formula, space group, system, theory, remark, result, experiment
rhombohedral Cd4ZnSe5, R3m, "Li_Zn, growth conditions giving the lowest defect formation energy", r²SCAN+rVV10 with HSE06 band edges, further charges may be stable, defect formation energy E^f for a mid-gap Fermi level 0.03 eV, -
6H-zinc monosulfide, -, "H_i, growth conditions giving the lowest defect formation energy", r²SCAN with HSE06 band edges, -, formation energy in the +1 charge state with the Fermi level at the valence band maximum 0.37 eV; formation energy in the -1 charge state with the Fermi level at the valence band maximum 4.68 eV, -
β-gallium sesquioxide, -, Li_Ga-Zr_Ga pair, HSE06, -, double donor level (2+/+) above E_v 0.67 eV; double donor level (2+/+) below E_c 3.52 eV; donor level (+/0) above E_v 0.79 eV; donor level (+/0) below E_c 3.40 eV; acceptor level (0/-) above E_v 1.19 eV; acceptor level (0/-) below E_c 2.99 eV, -
YAsTe, Pnma, "(001) surface, ending in Y over Te, from the bulk band edges", r²SCAN+rVV10, -, ionization potential 4.41 eV, -
orthorhombic Li(NH3)BH4 (monoammine lithium borohydride), Pnma, electron self-trapping, r²SCAN+rVV10, no self-trapped carrier was found, trapping energy E_trap 0.00 eV, -
tetragonal BiCuOSe (bismuth copper selenium oxide), P4/nmm, "Mg_Cu, growth conditions giving the lowest defect formation energy", r²SCAN with HSE06 band edges, -, formation energy in the +1 charge state with the Fermi level at the valence band maximum 1.41 eV; formation energy in the 0 charge state with the Fermi level at the valence band maximum 2.54 eV, -
monoclinic Zn2Sn2AsP3, C2, O_As, HSE06, -, transition level (+/-) above E_v 0.87 eV; transition level (+/-) below E_c 0.52 eV, -
hexagonal SrAgP, P63/mmc, electron self-trapping, r2SCAN, no self-trapped carrier was found, trapping energy E_trap 0.00 eV, -
monoclinic In2Te2Se, Cc, -, r²SCAN+rVV10 with HSE06 band edges, -, p-type doping limit above the VBM 0.25 eV; n-type doping limit below the CBM -0.13 eV, -
ilmenite-type TiSnO3, -, Eu_Sn, r²SCAN+rVV10 with HSE06 band edges, -, number of unpaired spins in charge state +1 6; number of unpaired spins in charge state 0 7, -
příbramite (copper antimony diselenide), -, "Sb_Cu, growth conditions giving the lowest defect formation energy", r²SCAN+rVV10 with HSE06 band edges, further charges may be stable, formation energy in the +2 charge state with the Fermi level at the valence band maximum 0.71 eV; formation energy in the +1 charge state with the Fermi level at the valence band maximum 1.88 eV; formation energy in the 0 charge state with the Fermi level at the valence band maximum 3.07 eV, -
monoclinic NaSi (sodium monosilicide), C2/c, "As_Si, Wyckoff site 8f, x = 0.06, y = 0.2, z = 0.69", r²SCAN with HSE06 band edges, -, number of unpaired spins in charge state +1 0.00; number of unpaired spins in charge state 0 1; number of unpaired spins in charge state -1 0.00, -
orthorhombic Sr2MgBiSb, Cmc21, Va_Mg, r²SCAN+rVV10 with HSE06 band edges, further charges may be stable, number of unpaired spins in charge state -1 1; number of unpaired spins in charge state -2 0.00, -
monoclinic Ca2V2O7 (calcium pyrovanadate), C2/m, Si_V, r²SCAN with HSE06 band edges, further charges may be stable, acceptor level (0/-) above E_v 1.61 eV; acceptor level (0/-) below E_c 3.17 eV, -
SiS2, P21/c, "Mn on Si's site, in the growth that favours it most", r²SCAN+rVV10 with HSE06 band edges, -, formation energy in the 0 charge state with the Fermi level at the valence band maximum 1.37 eV; formation energy in the -1 charge state with the Fermi level at the valence band maximum 3.14 eV; formation energy in the -2 charge state with the Fermi level at the valence band maximum 6.13 eV, -
Cu₆SnWS₈, F4̄3m, Sm substituting for Cu, r²SCAN with HSE06 band edges, further charges may be stable; 4f levels left out, double donor level (2+/+) above E_v 0.95 eV; double donor level (2+/+) below E_c 0.65 eV; donor level (+/0) above E_v 1.31 eV; donor level (+/0) below E_c 0.29 eV, -
c-elemental silicon, -, Au_Si-Si_i pair, r2SCAN, Au_Si–Si_i(+1) has rearranged away from the named sites; Au_Si–Si_i(0) has rearranged away from the named sites, metastable donor level (+/0) above E_v 0.66 eV, -
cubic Sr2CoTaO6, Fm-3m, Va_Co, r²SCAN with HSE06 band edges, further charges may be stable, transition level (+/3-) above E_v 1.23 eV; transition level (+/3-) below E_c 2.75 eV, -
Mn, P4132, "(100) surface, ending in 2 Mn over Mn", r2SCAN, -, work function 4.12 eV, Mn (I-43m): work function 3.83 eV (average of many determinations)
Hf0.75Nb0.25O2, P21/c, random substitutional alloy, r2SCAN, -, formation enthalpy -3.52 eV/atom, -
Na2Al2Si3O10·2H2O, Fdd2, "(010) surface, ending in H over AlO, from the bulk band edges", r2SCAN, -, EA 2.44 eV, -
rhombohedral CrGeSe3, R-3, -, r²SCAN+rVV10, -, chromium site moment 2.97 μB; selenium site moment -0.07 μB, -
rhombohedral ZnInGaO4 (IGZO), R3m, Sc_Zn, DD-RSH-CAM, further charges may be stable, donor level (+/0) above E_v 4.44 eV; donor level (+/0) below E_c 0.03 eV, -
(01-12) rhombohedral Sc6Mg3O surface, R-3m, "outermost layer 2 Mg, subsurface Sc", r2SCAN, -, work function 3.15 eV, -
(101) orthorhombic MgNiIr surface, Imma, "outermost layer Ni, subsurface Mg", r2SCAN, -, work function 3.42 eV, -
Ag2HgSiS4, I-42m, "N on S's site, in the growth that favours it most", r²SCAN with HSE06 band edges, -, formation energy in the -1 charge state with the Fermi level at the valence band maximum 3.64 eV, -
α-quartz germanium(IV) oxide, -, "Cl interstitial migration, +1 charge state", HSE06, -, energy barrier for migration along [0 0 1] 0.89 eV, -
orthorhombic yttrium(III) fluoride, -, "Va_F[0] (on the site with bonds of Y 2.29, Y 2.30, Y 2.50 Å), neutral, unpaired electrons: 1", RPA+ on HSE06's orbitals, not checked against measurements, E_form vs. ½ F2(g) 7.10 eV, -
2H-aluminium nitride, -, C_N-Mg_Al pair, r2SCAN, -, acceptor level (0/-) above E_v 0.80 eV; double acceptor level (-/2-) above E_v 2.58 eV, -
rhombohedral Zn4Se3S, R3m, -, r²SCAN with HSE06 band edges, -, p-type doping limit above the VBM -0.51 eV; n-type doping limit below the CBM -0.09 eV, -
zinc-blende SiGe, F-43m, "vacancy of Si next to a vacancy of Si, an ordered alloy", HSE06, v_Si–v_Si(+1) can rearrange into a lower defect; v_Si–v_Si can rearrange into a lower defect, total spin moment for q = +1 1 μB, -
(100) monoclinic FeIn3Ti2O10 surface, P21, "outermost layer O, subsurface O and 2 O", r²SCAN+U, -, calculated energy gap at the surface 2.23 eV, -